DFT results

crystal, system, functional, density of states within about 0.2 eV of the Fermi level [states/eV per atom]
ZrNi2Ga, "thin (110)-oriented layer, about 8 Å thick, with Ge for the outermost Ga", DFT-r2SCAN, 0.634